Computed values

Crystal  Symmetry  Case  Functional  Mean outward shift of the defect site's first shell of neighbours [Å]  Largest shift of a host atom [Å]
Ti3Te2  I4/mmm  neutral Te-on-Ti antisite (9-fold site), 45-atom cell  r2SCAN+D3(BJ)  0.162  0.390
YMn₂Al₅ intermetallic  No. 139  neutral aluminum vacancy (13-fold site), supercell size: 32 atoms  DFT (r2SCAN)  0.016  0.177